Calculated properties

Task: estimate the DD-PBE0 on HSE06 geometries result for the V_N–Mn_Ga center in wurtzite gallium mononitride (space group P6_3mc, no. 186) (charge +2, spin 3/2, about Cs symmetry, nucleus: Ga with 3 N at 1.89 to 1.90 Å, 3.48 Å from the atom with the most spin, mean of 2 alike) (remark: may be spin-contaminated; the isotropic part lacks core polarization).
Answer: isotropic ⁶⁹Ga hyperfine coupling a -25.0 MHz and axial ⁶⁹Ga hyperfine coupling b (A∥ = a + 2b) -8.23 MHz